DFT results

* ZrTi5N6 [C2/m], -2% biaxial strain in the (001) plane: SevenNet-l3i5 (machine-learned potential) volume 9.8 Å³/atom